With DFT-PBE, we obtain for rhombohedral Sn₂SeTe (space group R3̄m) (under an applied pressure of 1.5 GPa) (remark: without LO-TO splitting) a highest zone-center phonon frequency of 130 cm-1.